compound & symmetry & method & result & measured \\
\hline
Ge$_{2}$HfO$_{4}$ & P4$_{2}$/mbc & DFT (r2SCAN) & mass density 5.907 g/cc; mean NN distance 1.988 Å; a 8.427 Å; unit cell dimension c 6.140 Å; average nearest-neighbor distance at the 3-coordinate Ge site 1.982 Å & - \\
LaAsO4 & I41/amd & hybrid DFT (HSE06) & mass density 5.144 g/cc; mean NN distance 1.816 Å; a 7.403 Å; unit cell dimension c 6.547 Å; As–neighbour distance averaged over the 4 closest atoms 1.687 Å & - \\
ordered Al$_{0.5}$Ga$_{0.5}$N & Cm & DFT (r2SCAN) & mass density 4.747 g/cc; mean NN distance 1.902 Å; a 11.55 Å; lattice parameter b 3.146 Å; unit cell dimension c 5.445 Å; conventional unit cell angle β 118.1 ° & - \\
BaCoAsO6 & P312 & hybrid DFT (HSE06) & mass density 5.099 g/cc; mean NN distance 1.917 Å; a 4.891 Å; unit cell dimension c 5.771 Å; average nearest-neighbor distance at the 6-coordinate Co site 1.831 Å & - \\
Sc$_{4}$In$_{3}$YTe$_{4}$ & I4mm & DFT (r2SCAN) & mass density 5.557 g/cc; mean NN distance 3.055 Å; a 6.376 Å; unit cell dimension c 16.52 Å; Y–neighbour distance averaged over the 5 closest atoms 3.361 Å; In–neighbour distance averaged over the 5 closest atoms 3.342 Å & - \\
Ga$_{2}$TaTi$_{3}$C$_{2}$ & P3m1 & DFT (r2SCAN) & mass density 7.386 g/cc; mean NN distance 2.290 Å; a 3.070 Å; unit cell dimension c 13.44 Å; average nearest-neighbor distance at the 12-coordinate Ga site 2.943 Å & - \\
AgCu$_{3}$K$_{2}$Cs$_{2}$ & Pmm2 & DFT (r2SCAN) & mass density 3.594 g/cc; mean NN distance 2.931 Å; a 4.619 Å; lattice parameter b 5.124 Å; Cs–neighbour distance averaged over the 2 closest atoms 3.529 Å; K–neighbour distance averaged over the 2 closest atoms 3.255 Å & - \\
MoNbHf$_{4}$C$_{6}$ & C2/m & DFT (r2SCAN) & mass density 11.38 g/cc; mean NN distance 2.268 Å; a 16.76 Å; lattice parameter b 3.221 Å; unit cell dimension c 5.586 Å; conventional unit cell angle β 109.4 ° & - \\
Rh$_{3}$Zr$_{2}$Y & P4/mmm & DFT (r2SCAN) & mass density 8.648 g/cc; mean NN distance 2.827 Å; a 3.265 Å; unit cell dimension c 10.45 Å; average nearest-neighbor distance at the 8-coordinate Zr site 2.808 Å & - \\
YLiSSe & R3m & DFT (r2SCAN) & mass density 3.964 g/cc; mean NN distance 2.758 Å; a 3.981 Å; unit cell dimension c 18.94 Å; average nearest-neighbor distance at the 6-coordinate Li site 2.783 Å & - \\
AlAgTe$_{2}$ & R$\bar{3}$m & DFT-PBEsol & mass density 6.816 g/cc; mean NN distance 2.848 Å; a 4.040 Å; unit cell dimension c 20.16 Å; average nearest-neighbor distance at the 6-coordinate Ag site 2.931 Å & - \\
Sr2Pb4Te5S & C2/m & hybrid DFT (HSE06) & mass density 6.781 g/cc; mean NN distance 3.149 Å; a 7.932 Å; lattice parameter b 13.81 Å; unit cell dimension c 7.929 Å; conventional unit cell angle β 109.3 ° & - \\
Sc2GaN3 & Cmcm & DFT (r2SCAN) & mass density 5.162 g/cc; mean NN distance 2.131 Å; a 4.476 Å; lattice parameter b 13.04 Å; unit cell dimension c 4.448 Å; average nearest-neighbor distance at the 6-coordinate Ga site 2.192 Å & - \\
MnFe2Si3 & Cmmm & DFT (r2SCAN) & mass density 5.255 g/cc; mean NN distance 2.400 Å; a 4.791 Å; lattice parameter b 8.411 Å; unit cell dimension c 3.934 Å; average nearest-neighbor distance at the 6-coordinate Si site 2.411 Å & - \\
CdCu$_{2}$SiSTe$_{3}$ & Cm & DFT (r2SCAN) & mass density 5.547 g/cc; mean NN distance 2.400 Å; a 8.431 Å; lattice parameter b 8.479 Å; unit cell dimension c 7.026 Å; conventional unit cell angle β 125.6 ° & - \\
Cu$_{2}$CdGeTeSe$_{3}$ & Cm & DFT (r2SCAN) & mass density 5.752 g/cc; mean NN distance 2.464 Å; a 8.327 Å; lattice parameter b 8.298 Å; unit cell dimension c 6.977 Å; conventional unit cell angle β 125.9 ° & - \\
Al$_{8}$PtPd$_{3}$ & Pm$\bar{3}$m & DFT (r2SCAN) & mass density 5.910 g/cc; mean NN distance 2.551 Å; a 5.898 Å; Pd–neighbour distance averaged over the 8 closest atoms 2.555 Å; Pt–neighbour distance averaged over the 8 closest atoms 2.550 Å & - \\
Mg3Pb3Se5Te & P3m1 & DFT (r2SCAN) & mass density 5.111 g/cc; mean NN distance 2.720 Å; a 4.320 Å; unit cell dimension c 24.46 Å; average nearest-neighbor distance at the 4-coordinate Pb site 3.023 Å & - \\
Sn$_{3}$Pb$_{2}$BeTe$_{6}$ & C2/m & DFT (r2SCAN) & mass density 6.669 g/cc; mean NN distance 2.893 Å; a 19.69 Å; lattice parameter b 4.533 Å; unit cell dimension c 9.039 Å; conventional unit cell angle β 107.5 ° & - \\
Ga$_{5}$N$_{2}$PAs$_{2}$ & R3m & DFT (r2SCAN) & mass density 5.308 g/cc; mean NN distance 2.158 Å; a 3.660 Å; unit cell dimension c 45.10 Å; first-shell ⟨d⟩ at the Ga site 2.233 Å & - \\
CaZn2Al2 & P4/mmm & DFT (r2SCAN) & mass density 3.928 g/cc; mean NN distance 2.652 Å; a 4.090 Å; unit cell dimension c 5.682 Å; average nearest-neighbor distance at the 16-coordinate Ca site 3.321 Å & - \\
CdPb$_{2}$O$_{2}$I$_{2}$ & C2/m & r2SCAN+rVV10 & mass density 7.589 g/cc; mean NN distance 2.462 Å; a 12.54 Å; lattice parameter b 4.020 Å; unit cell dimension c 8.350 Å; conventional unit cell angle β 122.3 ° & - \\
Pb2SiS4 & P21/m & hybrid DFT (HSE06) & mass density 5.347 g/cc; mean NN distance 2.320 Å; a 6.695 Å; lattice parameter b 6.560 Å; unit cell dimension c 8.490 Å; conventional unit cell angle β 108.1 ° & Pb2SiS4 (monoclinic, P21/c): density = 5.44 g/cm³ (directly measured density) \\
Ag2W3Mo3O16 & C2 & DFT (r2SCAN) & mass density 7.772 g/cc; mean NN distance 1.895 Å; a 9.546 Å; lattice parameter b 11.59 Å; unit cell dimension c 6.931 Å; conventional unit cell angle β 133.1 ° & - \\
RbCsTe & P4$_{2}$/mmc & DFT (r2SCAN) & mass density 3.396 g/cc; mean NN distance 3.802 Å; a 6.214 Å; unit cell dimension c 8.761 Å; minimum pair distance r$_{min}$ around Rb sites 3.802 Å & - \\
ZnAg$_{5}$ & Pmmm & DFT (r2SCAN) & mass density 9.979 g/cc; mean NN distance 2.823 Å; a 2.892 Å; lattice parameter b 4.028 Å; unit cell dimension c 8.639 Å; average nearest-neighbor distance at the 12-coordinate Zn site 2.848 Å & - \\
InZr$_{4}$B$_{2}$Se & P$\bar{6}$m2 & DFT (r2SCAN) & mass density 6.432 g/cc; mean NN distance 2.556 Å; a 3.522 Å; unit cell dimension c 13.95 Å; average nearest-neighbor distance at the 6-coordinate B site 2.408 Å & - \\
YGe$_{2}$TaO$_{8}$ & I$\bar{4}$ & DFT (r2SCAN) & mass density 7.106 g/cc; mean NN distance 1.834 Å; a 4.868 Å; unit cell dimension c 10.71 Å; average nearest-neighbor distance at the 8-coordinate Y site 2.310 Å & - \\
cubic GeTe & Fm$\bar{3}$m & rVV10 & mass density 5.876 g/cc; mean NN distance 3.047 Å; a 6.094 Å; minimum pair distance r$_{min}$ around Ge sites 3.047 Å & density = 6.14 g/cm³ (halite), a = 6 Å (cubic rock-salt) \\
InCaSCl & R3m & r2SCAN+rVV10 & mass density 3.336 g/cc; mean NN distance 2.797 Å; a 3.976 Å; unit cell dimension c 24.26 Å; average nearest-neighbor distance at the 3-coordinate In site 2.904 Å & - \\
PbIn$_{2}$CdCl$_{6}$ & R3 & DFT (r2SCAN) & mass density 4.114 g/cc; mean NN distance 2.766 Å; a 7.590 Å; unit cell dimension c 18.49 Å; average nearest-neighbor distance at the 6-coordinate Cd site 2.639 Å & - \\
Co$_{3}$PtSi$_{4}$ & R3 & DFT (r2SCAN) & mass density 8.753 g/cc; mean NN distance 2.340 Å; a 6.351 Å; unit cell dimension c 7.890 Å; average nearest-neighbor distance at the 13-coordinate Pt site 2.614 Å & - \\